Computed values

When a (110) thin film of WIr (t_film ≈ 8 Å, surface ∥ parent {100}_cubic, outermost Ir → Ni) is calculated with PBEsol, the density of states within about 0.2 eV of the Fermi level is 0.732 states/eV per atom.

We ran LDA on the point defect W_Ti (site 1 of 3) in Ti₅C₃Si₂ (space group R3̄m, #166) (1 in every 20 substituted) (remark: doubtful: it includes the strain energy of another functional's geometry) and found that its substitution energy is 1.02 eV.

We ran LDA on the (11-20) surface of KBiSSe (space group R3m) (4.2 Å film) (remark: doubtful: it includes the strain energy of another functional's geometry) and found that its surface energy is 0.34 J/m2.

When the point defect Bi_Cd in CdHg₃S₄ (space group Pmn2₁, #31) (1 in every 4 substituted) is calculated with r²SCAN+rVV10 (remark: doubtful: it includes the strain energy of another functional's geometry), the substitution energy is 2.04 eV.

We ran PBEsol on a Nb₂O₃(101̄1) slab (space group R3̄, #148) (d_slab = 12.5 Å) and found that its electron affinity is 4.21 eV.

We ran PET-OMat-S (machine-learned potential) on Pd₅PtCu₄ (space group P2/m, #10) and found that its shear modulus (Hill average) is 55.90 GPa, its Young's modulus (Hill average) is 150.5 GPa, its highest zone-centre vibration of the computed cell is 245.0 cm⁻¹, its energy of mixing from Pt3Cu2 and Pd3Cu2 in the R-3m structure is -5.182 meV/atom, its Poisson's ratio (Hill average) is 0.346 and its longitudinal speed of sound in a polycrystal is 4.530 km/s.

When HfTi₂Si₃ (space group C2, #5) is calculated with r²SCAN, the formation energy is -0.80 eV/atom.

We ran WC on a FeB(001) slab (space group Pnma, #62) (d_slab = 5.9 Å) (remark: doubtful: it includes the strain energy of another functional's geometry) and found that its surface energy is 3.14 J/m2.

We ran r²SCAN+D3(BJ) on the point defect V_S⁰ (site 5 of 6) in Hf₃ZrS₆Se₂ (space group P3m1, #156) (36-atom simulation cell, with respect to the elemental phases) and found that its formation energy is 4.67 eV.

We ran r²SCAN on the point defect Ti_Zr in CaZrCu₂ (space group P4/mmm, #123) (1 in every 8 substituted) and found that its substitution energy is 0.17 eV.

We ran r²SCAN+SOC on the point defect V_Zn⁰ (site 2 of 3) in Ba₂AgZn₄Ge₃ (space group P4̄m2, #115) (40-atom simulation cell, with respect to the elemental phases) (remark: doubtful: it includes the strain energy of another functional's geometry) and found that its formation energy is 0.84 eV.

We ran r²SCAN on a Mg₃VRh₄(110) slab (space group P4/mmm, #123) (d_slab = 10.8 Å) and found that its mean distance to the nearest neighbour is 2.571 Å, its distance between the film's outermost nuclei is 8.936 Å and its shortest distance between two atoms is 2.377 Å.

When a Hf₆N₅(110) slab (space group C2/m, #12) (d_slab = 9.1 Å) is calculated with SOGGA, the work function is 3.54 eV.

We ran r²SCAN on Hg₂Zn₃Se₅ (space group Cm, #8) and found that its lattice constant a is 7.157 Å, its lattice constant b is 4.132 Å and its lattice constant c is 17.28 Å.

We ran SCAN+rVV10 on a Cs₂MgBr₄(100) slab (space group I4/mmm, #139) (d_slab = 13.4 Å) (remark: doubtful: it includes the strain energy of another functional's geometry) and found that its surface energy is 0.24 J/m2.

When a Cd₂STe(100) slab (space group Pmn2₁, #31) (d_slab = 10.9 Å) is calculated with r²SCAN+D3(BJ), the electron affinity is 3.94 eV.

When a Mg₂SiO₄(001) slab (space group Fddd, #70) (d_slab = 10.8 Å) is calculated with r²SCAN, the electron affinity is 3.03 eV.

When WMoCu₂Al₈ (space group P312, #149) is calculated with HSE06, the density of states within about 0.4 eV of the Fermi level is 0.445 states/eV per atom.

When the point defect P_N in Hf₃AuN (space group R3̄m, #166) (1 in every 7 substituted) is calculated with r²SCAN+SOC, the density of states within about 0.4 eV of the Fermi level is 0.534 states/eV per atom.

When the point defect V_Y⁰ in Y₂CoNiB₂N₂ (space group P4̄m2, #115) (32-atom simulation cell, with respect to the elemental phases) is calculated with LDA (remark: doubtful: it includes the strain energy of another functional's geometry), the formation energy is 5.58 eV.

When Mg2TiSn (space group P4/mmm) is calculated with GAM, the density of states within about 0.4 eV of the Fermi level is 0.682 states/eV per atom.

We ran r²SCAN on the point defect V_Al⁰ (site 4 of 5) in Ga₂Al₅As₄Sb₃ (space group R3m, #160) (42-atom simulation cell) (remark: doubtful: the moment doesn't fit the electron count, so bands are partly filled on this k-mesh) and found that its net spin moment of the cell is 2.108 μB and its largest spin moment on one atom is 0.264 μB.

When YOBr (space group P4/nmm, #129) is calculated with PBEsol, the onset of strong absorption (10 per μm) is 5.101 eV, the reflectance at 589 nm is 14.19 %, the refractive index at 589 nm is 2.209, the extinction coefficient at 589 nm is 0.000, the refractive index at 193 nm is 2.480 and the extinction coefficient at 193 nm is 1.337.

When P substituting for Te (site 2 of 2) in WMo2Se2Te4 (space group P-6m2) (1 in 16) is calculated with HSE06 (remark: doubtful), the net spin moment of the cell is 0.500 μB and the largest spin moment on one atom is 0.086 μB.

We ran r²SCAN-L on K4W2OCl10 (space group I4/mmm) and found that its density of states within about 0.4 eV of the Fermi level is 0.625 states/eV per atom.

When a (110) thin film of Mg₃PdZn (slab thickness of about 9 Å, indexed in the ordered cell, Mg atoms nearest the surface replaced with Al) is calculated with r²SCAN, the density of states within about 0.2 eV of the Fermi level is 0.326 states/eV per atom.

When the point defect C_N (site 2 of 4) in Sc₆AlN₇ (space group I4/mmm, #139) (7.14% C substitution) is calculated with HSE06, the calculated gap between filled and empty levels is 0.000 eV.

We ran HSE06 on an AuInTe₂(001) slab (space group I4̄2m, #121) (d_slab = 6.9 Å) and found that its ionization potential is 6.15 eV.

We ran r²SCAN+D3(BJ) on SrZn₂O₃ (space group Immm, #71) and found that its calculated widest gap near the Fermi level is 1.903 eV and its calculated gap between filled and empty levels is 1.903 eV.

When a Ga₂Sn₂Bi(100) slab (space group P4/mbm, #127) (d_slab = 12.8 Å) is calculated with LDA (remark: doubtful: it includes the strain energy of another functional's geometry), the surface energy is 0.47 J/m2.

When the point defect V_O⁰ in HfGeO₄ (space group C2/c, #15) (24-atom simulation cell) is calculated with HSE06@PBE, the calculated widest gap near the Fermi level is 4.123 eV and the calculated gap between filled and empty levels is 4.123 eV.

When an YSc₄Pd₅(110) slab (space group P4/mmm, #123) (d_slab = 9.4 Å) is calculated with PBEsol, the calculated band gap is 0.00 eV.